{"formula": "Ba12Sr3P2Te13", "sg": "Fmm2", "case": "close pair", "xc": "r2SCAN+D4", "total magnetic moment per cell [μ_B]": 2, "highest spin moment of any atom [μ_B]": 0.740}
{"formula": "4H-Ge", "sg": "P63/mmc", "case": "Re substituting for Ge (site 2 of 2), 1 in 32", "xc": "PBEsol", "remark": "doubtful: the moment doesn't fit the electron count, so bands are partly filled on this k-mesh", "total magnetic moment per cell [μ_B]": 0.669, "highest spin moment of any atom [μ_B]": 0.401}
{"formula": "UOSe (uranium oxyselenide)", "sg": "P4/nmm, tetragonal", "case": "neutral vacancy on the selenium sublattice, 24-atom cell", "xc": "HSE06", "total magnetic moment per cell [μ_B]": 18, "highest spin moment of any atom [μ_B]": 1.800}
{"formula": "ordered Sn1.5Si1.5N4", "sg": "P-6, hexagonal", "case": "bismuth substituting for silicon, 1 in 6", "xc": "PBEsol", "remark": "doubtful", "total magnetic moment per cell [μ_B]": 0.312, "highest spin moment of any atom [μ_B]": 0.060}
{"formula": "SnCl2 (stannous chloride)", "sg": "C2/m, monoclinic", "case": "neutral vacancy on the chlorine sublattice (site 1 of 3), 27-atom cell", "xc": "r2SCAN+rVV10", "total magnetic moment per cell [μ_B]": 0.999, "highest spin moment of any atom [μ_B]": 0.212}
{"formula": "AlIn2AsSb2", "sg": "P3m1, trigonal", "case": "silicon substituting for aluminum (next to 4 Sb), 25% Si", "xc": "LDA", "remark": "doubtful", "total magnetic moment per cell [μ_B]": 0.001, "highest spin moment of any atom [μ_B]": 0.000}
{"formula": "W2Ba3O9", "sg": "R-3c, rhombohedral", "case": "lutetium substituting for barium, 1 in 6", "xc": "SOGGA", "total magnetic moment per cell [μ_B]": 0.997, "highest spin moment of any atom [μ_B]": 0.291}
{"formula": "ZrSr2GeO6", "sg": "Fm-3m, cubic", "case": "aluminum substituting for germanium, 1 in 4", "xc": "r2SCAN", "remark": "doubtful", "total magnetic moment per cell [μ_B]": 0.330, "highest spin moment of any atom [μ_B]": 0.030}
{"formula": "BaN6 (barium azide)", "sg": "P2_1/m, monoclinic", "case": "germanium substituting for nitrogen (site 5 of 6), 1 in 48", "xc": "LDA", "total magnetic moment per cell [μ_B]": 1, "highest spin moment of any atom [μ_B]": 0.513}
{"formula": "Pt5Pu", "sg": "F-43m, cubic", "case": "gold substituting for platinum (6-fold site), 1 in 20", "xc": "r2SCAN", "remark": "not the ground state; doubtful", "total magnetic moment per cell [μ_B]": 16.76}
{"formula": "CdBeO2", "sg": "I-42d, tetragonal", "case": "nitrogen substituting for oxygen, 3.12% N", "xc": "r2SCAN", "total magnetic moment per cell [μ_B]": 1, "highest spin moment of any atom [μ_B]": 0.536}
{"formula": "Al4Ga4PAs7", "sg": "R3, rhombohedral", "case": "germanium substituting for aluminum (site 2 of 2), 1 in 8", "xc": "r2SCAN", "remark": "doubtful", "total magnetic moment per cell [μ_B]": 0.926}
{"formula": "Sr7H12Cl2", "sg": "P-6, hexagonal", "case": "sodium substituting for strontium (3-fold site), 1 in 14", "xc": "LDA", "remark": "doubtful", "total magnetic moment per cell [μ_B]": 0.475, "highest spin moment of any atom [μ_B]": 0.017}
{"formula": "OsLiCl6", "sg": "C2/m, monoclinic", "case": "neutral lithium-on-osmium antisite defect, 32-atom cell", "xc": "r2SCAN", "total magnetic moment per cell [μ_B]": 1, "highest spin moment of any atom [μ_B]": 1.732}
{"formula": "Cs2CaI4", "sg": "I4/mmm", "case": "Se substituting for I (2-fold site), 1 in 20", "xc": "r2SCAN", "total magnetic moment per cell [μ_B]": 1, "highest spin moment of any atom [μ_B]": 0.685}
{"formula": "V5O12", "sg": "P1", "case": "neutral V vacancy (site 4 of 5), 34-atom cell", "xc": "WC", "remark": "doubtful: the cell, or its vacuum, may be too small for this result", "total magnetic moment per cell [μ_B]": 3, "highest spin moment of any atom [μ_B]": 1.837}
{"formula": "LiLa4Ti3O12", "sg": "P-1", "case": "neutral La-on-Ti antisite (site 2 of 3), 40-atom cell", "xc": "HSE06", "remark": "doubtful", "total magnetic moment per cell [μ_B]": 1}
{"formula": "VW3S5Se3", "sg": "P3m1, trigonal", "case": "neutral vacancy on the selenium sublattice (site 1 of 3), 36-atom cell", "xc": "LDA", "remark": "doubtful: the smearing may have much effect on the result", "total magnetic moment per cell [μ_B]": 0.007, "highest spin moment of any atom [μ_B]": 0.001}
{"formula": "Al2Bi2BaO7", "sg": "R32, rhombohedral", "case": "tin substituting for bismuth, 1 in 8", "xc": "PBEsol", "total magnetic moment per cell [μ_B]": 1, "highest spin moment of any atom [μ_B]": 0.117}
{"formula": "Mg3BN3 (magnesium boron nitride)", "sg": "P6_3/mmc, hexagonal", "case": "niobium substituting for magnesium (3-fold site), 1 in 24", "xc": "r2SCAN+rVV10", "remark": "doubtful: the moment doesn't fit the electron count, so bands are partly filled on this k-mesh", "total magnetic moment per cell [μ_B]": 2, "highest spin moment of any atom [μ_B]": 0.892}
{"formula": "CsCl-type iron monoaluminide", "case": "mercury substituting for aluminum, 6.25% Hg", "xc": "r2SCAN", "total magnetic moment per cell [μ_B]": 34, "highest spin moment of any atom [μ_B]": 2.350}
{"formula": "Sr2CdO3", "sg": "Imm2", "case": "neutral Cd vacancy, 30-atom cell", "xc": "r2SCAN", "total magnetic moment per cell [μ_B]": 2, "highest spin moment of any atom [μ_B]": 0.244}
{"formula": "KMnF3 (potassium manganese fluoride)", "sg": "I4/mcm, tetragonal", "case": "copper substituting for manganese, 1 in 8", "xc": "r2SCAN+rVV10", "total magnetic moment per cell [μ_B]": 4, "highest spin moment of any atom [μ_B]": 4.349}
{"formula": "CoPdGe", "sg": "P-62m, hexagonal", "case": "iron substituting for cobalt, 1 in 9", "xc": "PBEsol", "remark": "not the ground state; doubtful", "total magnetic moment per cell [μ_B]": 9.335}